Calculated properties

PBE+D3(BJ) run on Pb3SnO4 [Pm], sheet, 1 layer finished: cleaving energy = 0.43 J m-2
r²SCAN+rVV10 run on cubic rhenium(VI) oxide [Pm-3m], vanadium replacing Re, 1 of 8 replaced finished: electronic DOS in a window of about ±0.4 eV centered on the Fermi energy = 0.224 states/eV per atom
HSE06@PBE run on GaS [P-6m2], sheet, 1 layer finished: electron affinity χ = 3.48 eV
PET-OMat-S (machine-learned potential) run on HfIn [Pnma] finished: formation energy from the elements = 0.01 eV/atom
vdW-DF run on InS (indium(II) sulfide) [I4/mcm] finished: formation energy from the elements = -0.66 eV/atom [measured: InS (Pnnm): formation enthalpy = -138.1 kJ/mol, or -0.7157 eV/atom (298.15 K)]
PBE run on ordered InAs₀.₅Sb₀.₅(010) slab [Cm], t_film = 8.5 Å finished: WF = 4.28 eV
PBE run on ferroelectric lithium metatantalate [R3c] finished: average electronic part of the relative permittivity = 5.075, n_avg (long-wavelength limit, mean over directions) = 2.253, birefringence (ne − no) = 0.022 [measured: electronic permittivity = 4.5 (single crystal, in the basal plane, 300 K, infrared reflectivity fit), refractive index = 2.175 (single crystal, at 589 nm), size of the birefringence = 0.006 (single crystal, at 589 nm)]
PBE run on WN (tungsten mononitride) [P3m1], Bᵢ×, biaxially strained by +1% in the (0001) plane, cell of 36 atoms finished: electronic DOS in a window of about ±0.4 eV centered on the Fermi energy = 0.431 states/eV per atom
PBEsol run on ilmenite-type zinc tin trioxide finished: ρ_calc = 6.729 g cm⁻³, average nearest-neighbor distance = 2.033 Å, lattice parameter along the a axis = 5.315 Å, c-axis length = 14.04 Å, mean Zn–neighbor distance (6 nearest neighbors) = 2.157 Å [measured: a = 5.284, c = 14.091 Å (ilmenite, powder X-ray diffraction)]
PBE run on tetragonal tungsten silicide(001) slab, t_film = 11.7 Å (remark: doubtful: it includes the strain energy of another functional's geometry) finished: surface formation energy = 2.52 J m-2
LDA run on GeBi₂Se₄ [R3m], Sb_Ge, 1 of 4 replaced (remark: doubtful: it includes the strain energy of another functional's geometry) finished: ΔE_sub = 0.11 eV
PBE0@PBE run on Pb6S3SeTe2 [P2/m], (110) surface, 3.8 Å film finished: electron affinity χ = 3.39 eV